Simulation summary

| Formula | Functional | Remark | Thermochemical threshold energy at 0 K [eV] |
|---|---|---|---|
| gas-phase dissociative electron attachment e⁻ + Ta(NtBu)F → TaF + NtBu⁻ | ωB97M-V//ωB97X-D3(BJ) | not checked against measurements; spin-contaminated | 5.47 |
| the gas-phase dissociative ionization e⁻ + HfCl4(OH2) → HfCl4⁺ + H2O + 2 e⁻ | B2GP-PLYP-D3(BJ)//ωB97X-D3(BJ) | not checked against measurements | 12.05 |
| gas-phase dissociative ionization e⁻ + Nb(NtBu)F2 → Nb(NtBu)F + F⁺ + 2 e⁻ | r²SCAN-D4//ωB97X-D3(BJ) | not checked against measurements | 23.97 |
| dissociative electron ionisation of an isolated ReI$_{2}$ molecule giving neutral ReI, I⁺ and 2 outgoing electrons | PBE0-D3(BJ)//ωB97X-D3(BJ) | not checked against measurements; includes a large, rough spin-orbit shift; a ground state's spin is unsure | 13.84 |